Calculations on LaLiSTe (R-3m) ((10-10)-plane biaxial strain: -0.75%) with r2SCAN yield a minimum optical phonon frequency ω_min at the Γ point (imaginary modes negative) of 53.07 cm-1.